DFT results

compound & case & functional & remark & result \\
\hline
H atom transfer from adsorbed CH$_{3}$CCH$_{2}$ to the Al-terminated Ni$_{2}$Al$_{3}$(10$\bar{1}$1) surface, leaving CH$_{3}$CCH* & - & harmonic transition-state theory on RPBE//rev-vdW-DF2 & - & log10 of the forward rate constant in s⁻¹ (200 °C) 8.1; log10 of the forward rate constant in s⁻¹ (300 °C) 9.0; log10 of the forward rate constant in s⁻¹ (400 °C) 9.6; log10 of the backward rate constant in s⁻¹ (300 °C, per site at unit coverages) 4.8 \\
the reaction Ru(hfac)2(CO)2* → Ru(hfac)(CO)2* + hfac* on Ru(0001) precovered with 23.9 B per nm² & 1.59 nm² cell, hfac: hexafluoroacetylacetonate & harmonic transition-state theory on r2SCAN+rVV10//rev-vdW-DF2 & the same calculation in rev-vdW-DF2 missed its lab check on clean surfaces' barriers; the surface itself rearranges; the search may have missed a lower arrangement of the layer; only an estimate, as no saddle converged; may be too fast, as any rise to the separated fragments isn't counted & log10 of the forward rate constant in s⁻¹ (200 °C) 2.1; log10 of the forward rate constant in s⁻¹ (300 °C) 4.2; log10 of the forward rate constant in s⁻¹ (400 °C) 5.7; log10 of the reaction probability per collision from the gas (300 °C) -4.3 \\
reaction Co(EtCp)2* → Co(EtCp)* + (EtCp)* on Si-terminated CoSi2(111) precovered with 8.1 H per nm² & 1.49 nm² cell & harmonic transition-state theory on optB88-vdW//rev-vdW-DF2 & the same calculation in rev-vdW-DF2 missed its lab check on clean surfaces' barriers; the layer has a lower arrangement that the search missed; the saddle is mainly another motion than the bond's breaking; may be too fast, as any rise to the separated fragments isn't counted & log10 of the forward rate constant in s⁻¹ (200 °C) -0.7; log10 of the forward rate constant in s⁻¹ (300 °C) 1.9; log10 of the forward rate constant in s⁻¹ (400 °C) 3.7 \\
elementary step *CCHCHCHCC → *CCCHCHCC + *H on the Si/Ti-terminated (131) facet of TiSi$_{2}$ (C54 structure, a < b < c) & - & harmonic transition-state theory on RPBE//rev-vdW-DF2 & the surface itself rearranges; a much lower path may exist & log10 of the forward rate constant in s⁻¹ (200 °C) -1.7; log10 of the forward rate constant in s⁻¹ (300 °C) 0.9; log10 of the forward rate constant in s⁻¹ (400 °C) 2.8; log10 of the backward rate constant in s⁻¹ (300 °C, per site at unit coverages) 2.3 \\
the reaction Mo((CH3)3CN)2(N(CH3)2)2* → Mo(CH3C(CH2)(CH3)N)((CH3)3CN)(N(CH3)2)2* + H* on Mo(110) precovered with 5.7 CH3 per nm² & 1.75 nm² cell & harmonic transition-state theory on rev-vdW-DF2 & this method missed its lab check on clean surfaces' barriers; getting through the layer probably has a higher barrier; may be too fast, as any rise to the separated fragments isn't counted & log10 of the forward rate constant in s⁻¹ (200 °C) -3.0; log10 of the forward rate constant in s⁻¹ (300 °C) -1.6; log10 of the forward rate constant in s⁻¹ (400 °C) -0.5; log10 of the reaction probability per collision from the gas (300 °C, if the layer doesn't block it) -13.7 \\
the reaction SiH2Cl2* → SiHCl2* + H* on Si-terminated IrSi(011) (axes b < a < c) precovered with 8.9 Cl per nm² & 1.57 nm² cell & harmonic transition-state theory on rev-vdW-DF2 & this method missed its lab check on clean surfaces' barriers & log10 of the forward rate constant in s⁻¹ (200 °C) 1.9; log10 of the forward rate constant in s⁻¹ (300 °C) 3.5; log10 of the forward rate constant in s⁻¹ (400 °C) 4.6; log10 of the reaction probability per collision from the gas (300 °C, if the layer doesn't block it) -10.0 \\
CH$_{3}$CH* → CH$_{2}$CH* + H* on θ-CuAl$_{2}$(101) (Al/Cu-terminated) & - & harmonic transition-state theory on RPBE//rev-vdW-DF2 & - & log10 of the forward rate constant in s⁻¹ (200 °C) 1.3; log10 of the forward rate constant in s⁻¹ (300 °C) 3.3; log10 of the forward rate constant in s⁻¹ (400 °C) 4.7; log10 of the backward rate constant in s⁻¹ (300 °C, per site at unit coverages) 3.7 \\
H$_{2}$O$_{2}$* → OOH* + H* on Ir(111) precovered with 2.9 CH$_{2}$CHCH$_{2}$/nm² & 1.03 nm² cell & harmonic transition-state theory on rev-vdW-DF2 & this method missed its lab check on clean surfaces' barriers & log10 of the forward rate constant in s⁻¹ (200 °C) 9.0; log10 of the forward rate constant in s⁻¹ (300 °C) 9.5; log10 of the forward rate constant in s⁻¹ (400 °C) 9.8 \\